At the GW (G0W0 from LDA) level, InAlPAs [P3m1] (-2.4% biaxial strain in the (0001) plane, other dimensions held) shows a theoretical band-gap energy of 1.0 eV. At the MACE-MPA-0 (machine-learned potential) level, PdNi2ZnSb4 [No. 10] shows a lowest optical phonon frequency at Γ (imaginary shown as negative) of 56.45 1/cm. According to PET-OMAD-S (machine-learned potential), InLiO [No. 123] (+3% biaxial strain in the (110) plane) has a lowest optical phonon frequency at Γ (imaginary shown as negative) of 135.5 1/cm. At the PBEsol level, Ni2Si [Fm-3m] shows a theoretical band-gap energy of 0.0 eV. Experiment gives Ni2Si (Pnma) a band gap of 0 eV (metallic, no gap).